the reaction MoOCl3* → MoCl3* + O* on Mo(110) precovered with 14.3 Al per nm², 1.12 nm² cell by rev-vdW-DF2 (remark: this method missed its lab check on clean surfaces' barriers; further bonds break past the saddle) -> saddle-point energy with respect to the gaseous reactant -3.18 eV, transition-state destabilization relative to the clean surface, both energies referenced to the gas (positive = less stable) 1.62 eV